Computed values

We ran r²SCAN on an O atom (bonded to 3 In and 1 Ga; 3.23 Å from the defect) at an O vacancy holding one H (charge -1; as H on metal; the missing O was bonded to 1 In, 1 Ga and 1 Zn; nearest metals In at 1.9 Å, Ga at 2.1 Å, Zn at 2.1 Å, Ga at 2.8 Å and Ga at 3.2 Å) in amorphous-phase InGaZnO₄ (remark: such values missed their lab check; a learned potential made the glass; it may ionize in a larger cell; metals trap two of the electrons, and in HSE06 such forms are almost never as stable as charge +1) and found that its quadrupole coupling C_Q of ¹⁷O is 2.34 MHz and its field-gradient asymmetry η is 0.58.

When one impact of a neutral 25 eV H atom on rearranged form of amorphous SiO2 with F (incident along the normal, aimed at a point 0.1 Å from the highest Si atom, on a line that passes 0.89 Å from F 0.8 Å above the top and 0.10 Å from Si 0.4 Å below the top, slab at 0 K, depths below the host's highest atom, negative above it) is calculated with r2SCAN molecular dynamics (remark: one trajectory, not a mean; a learned potential made the glass), the kinetic energy of the slab (at 52.6 fs) is 0.64 eV.

We ran harmonic transition-state theory on optB88-vdW//rev-vdW-DF2 on the reaction CH2CHO* → CH2CH* + O* on Mo(110) (remark: the same calculation in rev-vdW-DF2 missed its lab check on barriers) and found that its log10 of the forward rate constant in s⁻¹ (200 °C) is 8.1, its log10 of the forward rate constant in s⁻¹ (300 °C) is 9.0, its log10 of the forward rate constant in s⁻¹ (400 °C) is 9.6 and its log10 of the backward rate constant in s⁻¹ (300 °C, per site at unit coverages) is -6.2.

When C replacing O next to H at an interstitial site in hafnium oxide (Pca2₁, orthorhombic) (charge -3, at a 4-fold site of O, C1 symmetry, local vibrational mode: the 3rd highest of 4) is calculated with r²SCAN, the share of the mode's kinetic energy (on the defect's H) is 0.90, the share of the mode's kinetic energy (on an O 2.25 Å from the defect's H) is 0.03 and the share of the mode's kinetic energy (on an O 2.28 Å from the defect's H) is 0.02.

When the gas-phase reaction WOCl2 → WCl2 + O is calculated with a collision-limit estimate on ωB97M-V//PBE0-D3(BJ) with Lindemann falloff (remark: not checked against measurements; a ground state's spin is unsure), the log10 of an upper bound on the rate constant in s⁻¹ (300 °C, in 100 Pa of N2) is -51.0.

When Pt replacing Si in beta-silicon nitride is calculated with HSE, the distance from the Pt atom to its nearest neighbour, N (charge -2) is 1.98 Å, the displacement of the Pt atom from the lattice site (charge -2) is 0.39 Å, the distance from the Pt atom to its nearest neighbour, N (charge -3) is 2.00 Å, the displacement of the Pt atom from the lattice site (charge -3) is 0.53 Å, the distance from the Pt atom to its nearest neighbour, N (charge -4) is 2.03 Å and the displacement of the Pt atom from the lattice site (charge -4) is 0.78 Å.

We ran RPBE ΔSCF on r2SCAN+rVV10 geometries on a Sn atom (in C6H18N3Sn; bonded to 3 N, and to Ru of the surface) of reacted Sn(NMe2)4 (split into C6H18N3Sn (on Ru) and C2H6N (on Ru)) on adsorbate-free Ru(0001) (coverage 0.99 per nm²) (remark: its lab check passed, but had no case like this; its calibration, in a metal, may not carry over; other products may be lower) and found that its core-level Sn 3d5/2 binding energy (from the Fermi level, calibrated to one measured line) is 485.56 eV.

We ran r2SCAN on PBEsol geometries on randomly placed interstitial N atoms in Co (P63/mmc) (3.1 per 100 lattice sites, begun with parallel moments) (remark: this functional tends to overestimate metals' moments) and found that its density of states at the Fermi level is 0.76 states/(eV atom).

We ran r2SCAN on HSE06 geometries on a substitutional As dopant next to a substitutional Pt dopant in diamond cubic silicon (charge -1, spin 1, about C3v symmetry, nucleus: As with 3 Si at 2.37 Å and 1 Pt at 2.42 Å, part of the defect, 2.42 Å from the atom with the most spin) (remark: the ground state is unsure; sensitive to the k-mesh; the isotropic part lacks core polarization; in a test radical the isotropic part was over 25% off the all-electron value) and found that its isotropic ⁷⁵As hyperfine coupling a is -38.9 MHz and its axial ⁷⁵As hyperfine coupling b (A∥ = a + 2b) is -1.64 MHz.

We ran r2SCAN+rVV10 on a single Rh adatom on Ta(110) (unreacted with the surface) (remark: this method missed its lab check) and found that its binding energy against the free atom (positive if bound) is 6.76 eV.